[Mn(C₂O₄)(OH)(H₂O)₃]- in aqueous media, octahedral, sextet, ligand bound by 2 carboxyl O; ligand, in any protonation state: oxalate | ωB97M-V/SMD//B3LYP-D4 with no outer waters | smallest Wiberg index between manganese and a coordinated carboxyl oxygen 0.15 | highest Wiberg bond index for coordination of the ligand's carboxyl oxygen to manganese 0.17 | manganese–hydroxo Wiberg bond order (WBO) 0.32 | Mn–OH₂ bond order (Wiberg) 0.12